DFT results

crystal & space group & system & theory & remark & result \\
\hline
Al$_{2}$Mg$_{2}$Se$_{5}$ & No. 164 & substitutional Zn on the Al site (Zn$_\text{Al}$), 1 in every 8 substituted & DFT-LDA & doubtful & net spin magnetic moment per cell 0.000 μ_B; maximum local spin moment 0.000 μ_B \\
2H-CuScO$_{2}$ & No. 194 & substitutional Ca on the Sc site (Ca$_\text{Sc}$), 1 in every 8 substituted & EV93 & - & net spin magnetic moment per cell 1.003 μ_B; maximum local spin moment 0.119 μ_B \\
AlIn$_{7}$As$_{8}$ & No. 160 & neutral As-site vacancy (V$_\text{As}$) (site 7 of 8), supercell of 48 atoms & r2SCAN+D3(BJ)-ATM & doubtful & net spin magnetic moment per cell 0.999 μ_B \\
gamma-gallium selenide & No. 160 & substitutional Ir on the Ga site (Ir$_\text{Ga}$) (site 2 of 2), 1 in every 14 substituted & TASK & - & net spin magnetic moment per cell 2 μ_B; maximum local spin moment 1.093 μ_B \\
Ag5InF8 & I-4 & neutral F interstitial, 28-atom cell & SCAN+rVV10 & - & net spin magnetic moment per cell 1 μ_B; maximum local spin moment 0.347 μ_B \\
Ba3In2WO9 & P-3m1 & neutral Ba vacancy (site 1 of 2), 45-atom cell & r2SCAN+rVV10 & - & net spin magnetic moment per cell 2 μ_B; maximum local spin moment 0.299 μ_B \\
TiSc$_{2}$O$_{5}$ & No. 36 & substitutional Hf on the Sc site (Hf$_\text{Sc}$) (site 1 of 2), 1 in every 12 substituted & LDA+U & - & net spin magnetic moment per cell 1 μ_B; maximum local spin moment 0.705 μ_B \\
HgLi$_{2}$Br$_{4}$ & No. 111 & neutral Li-site vacancy (V$_\text{Li}$), supercell of 28 atoms & LAK & - & net spin magnetic moment per cell 1 μ_B; maximum local spin moment 0.151 μ_B \\
2H-zinc selenide & - & substitutional Ta on the Zn site (Ta$_\text{Zn}$), Ta doping level: 12.5% & GGA-PBEsol & - & net spin magnetic moment per cell 2.907 μ_B; maximum local spin moment 1.353 μ_B \\
ZnN$_{6}$ & No. 5 & substitutional Mo on the Zn site (Mo$_\text{Zn}$), Mo doping level: 12.5% & r2SCAN-L & - & net spin magnetic moment per cell 2 μ_B; maximum local spin moment 1.597 μ_B \\
CoIrV$_{2}$Si$_{2}$ & No. 6 & neutral vanadium-site vacancy (v$_\text{V}$) (site 4 of 8), supercell of 48 atoms & r2SCAN+rVV10 & - & net spin magnetic moment per cell 1 μ_B; maximum local spin moment 0.636 μ_B \\
HfCrFeAl & F-43m & Os substituting for Fe, 1 in 8 & r2SCAN+rVV10 & doubtful & net spin magnetic moment per cell 24 μ_B; maximum local spin moment 3.307 μ_B \\
Ba$_{3}$As$_{2}$P & No. 189 & neutral Ba-site vacancy (V$_\text{Ba}$) (site 1 of 2), supercell of 36 atoms & optB88-vdW & doubtful: the moment doesn't fit the electron count, so bands are partly filled on this k-mesh & net spin magnetic moment per cell 1.645 μ_B; maximum local spin moment 0.259 μ_B \\
Cu$_{3}$Cr$_{4}$YO$_{12}$ & No. 204 & substitutional W on the Cr site (W$_\text{Cr}$), 1 in every 8 substituted & HSE & doubtful & net spin magnetic moment per cell 12 μ_B; maximum local spin moment 2.783 μ_B \\
Cu$_{2}$MgSiS$_{3}$Se & No. 8 & substitutional Cl on the S site (Cl$_\text{S}$) (site 1 of 2), 1 in every 15 substituted & GGA-PBEsol & doubtful: it relaxed to a cell whose proportions differ from the given one's by over 8% & net spin magnetic moment per cell 1 μ_B; maximum local spin moment 0.218 μ_B \\
Ba3Mg2Cu2Sb4 & P-3m1 & neutral Cu vacancy, 44-atom cell & HSE & doubtful & net spin magnetic moment per cell 0.000 μ_B; maximum local spin moment 0.000 μ_B \\
thortveitite (Sc2Si2O7) & C2/m & Te substituting for Sc, 1 in 8 & mTASK & - & net spin magnetic moment per cell 1 μ_B; maximum local spin moment 0.548 μ_B \\
Al$_{5}$In$_{2}$Sb$_{7}$ & No. 44 & neutral Sb-site vacancy (V$_\text{Sb}$) (site 1 of 4), supercell of 28 atoms & DFT-LDA & doubtful & net spin magnetic moment per cell 0.130 μ_B; maximum local spin moment 0.015 μ_B \\
CuAsF$_{5}$ & No. 15 & substitutional Cl on the F site (Cl$_\text{F}$) (next to 1 As), 1 in every 20 substituted & r2SCAN+D3(BJ) & not the ground state & net spin magnetic moment per cell 4 μ_B; maximum local spin moment 0.788 μ_B \\
CuGaBr4 & I-4 & Sn substituting for Ga, 20% Sn & r2SCAN+rVV10 & doubtful: it relaxed to a cell whose proportions differ from the given one's by over 8% & net spin magnetic moment per cell 1 μ_B; maximum local spin moment 0.164 μ_B \\
NaCsSe & No. 129 & neutral Na-site vacancy (V$_\text{Na}$), supercell of 24 atoms & LAK & - & net spin magnetic moment per cell 1 μ_B; maximum local spin moment 0.136 μ_B \\
BPSe$_{4}$ & No. 82 & neutral P-site vacancy (V$_\text{P}$), supercell of 30 atoms & DFT-LDA & doubtful: the moment doesn't fit the electron count, so bands are partly filled on this k-mesh & net spin magnetic moment per cell 0.859 μ_B; maximum local spin moment 0.133 μ_B \\
PbZr3O7 & P21/m & P substituting for O (site 6 of 7), 1 in 28 & r²SCAN & - & net spin magnetic moment per cell 1 μ_B; maximum local spin moment 0.427 μ_B \\
Ni$_{3}$PtCoFe$_{3}$ & No. 69 & substitutional Cu on the Ni site (Cu$_\text{Ni}$) (site 1 of 3), Cu doping level: 16.7% & MS1 & doubtful & net spin magnetic moment per cell 25.2 μ_B \\
InSc$_{4}$YN$_{6}$ & No. 6 & substitutional C on the N site (C$_\text{N}$) (next to 1 In, 3 Sc and 2 Y), 1 in every 12 substituted & HSE & doubtful & net spin magnetic moment per cell 0.000 μ_B; maximum local spin moment 0.000 μ_B \\
Al$_{7}$As$_{2}$Sb$_{5}$ & No. 1 & neutral Sb-site vacancy (V$_\text{Sb}$) (site 4 of 5), supercell of 42 atoms & r2SCAN+D3(BJ)-ATM & doubtful: the moment doesn't fit the electron count, so bands are partly filled on this k-mesh & net spin magnetic moment per cell 0.778 μ_B; maximum local spin moment 0.111 μ_B \\
Al$_{3}$BP$_{3}$As & No. 25 & substitutional Si on the P site (Si$_\text{P}$) (next to 2 Al and 2 B), 1 in every 12 substituted & LMBJ & - & net spin magnetic moment per cell 1 μ_B; maximum local spin moment 0.180 μ_B \\
Mg2Zn2S3Te & P3m1 & neutral Zn interstitial, 32-atom cell & PBE0 & doubtful: the run may have ended in a false, metastable or unconverged electronic or spin state & net spin magnetic moment per cell 0.500 μ_B; maximum local spin moment 0.129 μ_B \\
As$_{2}$S$_{3}$ (arsenic trisulfide) & No. 62 & substitutional Ge on the As site (Ge$_\text{As}$) (5-fold site), Ge doping level: 6.25% & DFT-LDA & doubtful & net spin magnetic moment per cell 0.310 μ_B; maximum local spin moment 0.055 μ_B \\
spinel cadmium indate & - & substitutional Zn on the In site (Zn$_\text{In}$), 1 in every 16 substituted & r2SCAN+D3(BJ) & - & net spin magnetic moment per cell 1 μ_B; maximum local spin moment 0.117 μ_B \\
M'-type yttrium tantalate & - & substitutional Pb on the Ta site (Pb$_\text{Ta}$), 1 in every 4 substituted & DFT-LDA & - & net spin magnetic moment per cell 0.999 μ_B; maximum local spin moment 0.177 μ_B \\
Cs4AuHCl2 & P2/m & S substituting for Cl (site 1 of 2), 1 in 8 & r²SCAN & - & net spin magnetic moment per cell 1 μ_B; maximum local spin moment 0.805 μ_B \\